Calculated properties

Q: What does transition-state theory on optB88-vdW//r2SCAN+rVV10 give for tetrakis(dimethylamido)hafnium adsorbed on a full inhibitor layer of butylamine (bound by BuNH2 → C4H10N* + ½ H2; 6.1 per nm²) on clean (111) surface of copper (surface cell area 1.48 nm²) (remark: not checked against measurements; with estimated vibrations)?
A: The log10(k_des/s⁻¹) for molecular desorption at 150 °C is 12.6.

Task: estimate the transition-state theory on ωB97M-V//r2SCAN+rVV10 result for NH3 adsorbed on a full inhibitor layer of bis(dimethylamino)dimethylsilane (bound by SiMe2(NMe2)2 + H* → SiC4H12N* + C2H7N; 2.1 per nm²) on a-SiO2 slab with 4.1 surface OH per nm² (surface cell area 1.45 nm²) (remark: r2SCAN+rVV10 missed its lab check on layers' densities and losses; one patch of a glass that a learned potential made; the slab has a lower form).
Answer: log10(k_des/s⁻¹) for molecular desorption at 150 °C 12.9

Task: estimate the transition-state theory on HSE06-D3(BJ)//r2SCAN+rVV10 result for SiCl4 adsorbed on Si(100)-(2×1), with one Cl on each dimer atom (1.18 nm² cell) (remark: not checked against measurements).
Answer: log10(k_des/s⁻¹) for molecular desorption at 150 °C 12.7

Q: What does transition-state theory on optB88-vdW//r2SCAN+rVV10 give for tricarbonyl(2,3-dimethylbutadiene)ruthenium adsorbed on a full inhibitor layer of trimethoxy(propyl)silane (bound by Si(nPr)(OMe)3 → SiC6H15O3* + ½ H2; 1.9 per nm²) on clean (0001) surface of ruthenium (surface cell area 1.57 nm²) (remark: not checked against measurements; with estimated vibrations)?
A: The log10(k_des/s⁻¹) for molecular desorption at 150 °C is 11.8.

Q: What does transition-state theory on optB88-vdW//r2SCAN+rVV10 give for tetrakis(dimethylamido)hafnium adsorbed on a full inhibitor layer of ethanol (bound by EtOH → C2H5O* + ½ H2; 6.7 per nm²) on bare W(110) (1.48 nm² cell) (remark: not checked against measurements; with estimated vibrations)?
A: The log10(k_des/s⁻¹) for molecular desorption at 150 °C is 9.4, the log10(k_des/s⁻¹) for molecular desorption at 250 °C is 11.3 and the log10(k_des/s⁻¹) for molecular desorption at 350 °C is 12.5.

Q: What does transition-state theory on HSE06-D3(BJ)//r2SCAN+rVV10 give for tetrakis(dimethylamido)hafnium adsorbed on a full inhibitor layer of 2,2,6,6-tetramethyl-3,5-heptanedione (enol) (bound by Hthd + OH* → C11H19O2* + H2O; 1.7 per nm²) on amorphous HfO2 with 6.7 OH per nm² (1.19 nm² cell) (remark: not checked against measurements; one patch of a glass that a learned potential made; with estimated vibrations)?
A: The log10(k_des/s⁻¹) for molecular desorption at 150 °C is 12.1.

Task: estimate the transition-state theory on r2SCAN+rVV10 result for H2 adsorbed on amorphous Si3N4 with 4.3 NH2 and 4.3 NH per nm², carrying the product of N-H* + WCl5 → N-WCl4* + HCl (1.16 nm² cell) (remark: not checked against measurements; one patch of a glass that a learned potential made; the slab has a lower form).
Answer: log10(k_des/s⁻¹) for molecular desorption at 450 °C 13.1